Q: What does r2SCAN with HSE06 band edges give for As on the Al site in Al3AgAs2Se2 [P-4m2] (site 1d at 0 0 0.5) (remark: further charges may be stable)?
A: The (+/0) level relative to the valence band maximum is 0.90 eV and the donor ionization energy (+/0) is 1.16 eV.

Q: What does r2SCAN+rVV10 give for a neutral S vacancy in In2TeS2 [I41md] (S-rich)?
A: The E_form is 2.02 eV.

Q: What does r2SCAN give for a neutral Th monovacancy in InAgTh [P63/mmc] (Th-rich)?
A: The formation energy before relaxation is 2.16 eV.

Q: What does r2SCAN+U give for the MgFeC2O6 (1-11) surface [P-1] (2 O termination above MgFeC2O2)?
A: The computed E_gap at the surface is 3.35 eV.